DFT results

PdCl2 in C2/m, monoclinic, keeping the CuCl2 lattice / rev-vdW-DF2 (remark: without LO-TO splitting) / highest optical phonon frequency at Γ 331 1/cm
BaPd2Bi2 in P4/mmm / MACE-MPA-0 (machine-learned potential) (remark: doubtful: it relaxed to a cell whose proportions differ from the given one's by over 8%; without LO-TO splitting) / highest optical phonon frequency at Γ 150 1/cm